| compound | symmetry | theory | remark | net magnetic moment μ [Bohr magnetons per atom] |
|---|---|---|---|---|
| ordered Mg0.5Hg0.5Te | R3m | HSE06 | - | 0.00 |
| Ba9Nb2O(CN2)N8 | P-1 | r2SCAN | - | 0.00 |
| F6 Ga1 Li1 Rb2 | R-3m | r2SCAN | - | 0.00 |
| Cu1 Ga1 S1 Se1 | I212121 | r2SCAN | - | 0.00 |
| Hf1 Te1 Zn1 | P4/nmm | r2SCAN | the magnetic order is undecided | 0.17 |
| C3 Dy2 N6 | C2/m | r2SCAN+rVV10 | 4f moments left out | 0.00 |
| ordered SnTe0.5S0.5 | Pm | r2SCAN+rVV10 | - | 0.00 |
| As3 Na5 Si1 | P21/c | HSE06 | - | 0.00 |